DFT-PBE run on CrFeO6W [Cmmm, no. 65] finished: net magnetization = 0.0 μB per atom
r²SCAN+rVV10 run on NiHf2Te4 [Cm] finished: net magnetization = 0.0 μB per atom
DFT-PBE run on BIr3Tm [Pm-3m, no. 221] (remark: 4f moments left out) finished: net magnetization = 0.0 μB per atom
DFT-PBE run on half-Heusler IrNbSn finished: net magnetization = 0.0 μB per atom
DFT (r2SCAN) run on AcCa2O6Ru [P21, no. 4] finished: net magnetization = 0.0 μB per atom
hybrid DFT (HSE06) run on Cs2F6InLi [Fm-3m, no. 225] finished: net magnetization = 0.0 μB per atom
HSEsol run on CdCsKTe2 [I-4m2, no. 119] finished: net magnetization = 0.0 μB per atom
DFT (r2SCAN) run on Be2LaSi2 [I4/mmm, no. 139] finished: net magnetization = 0.0 μB per atom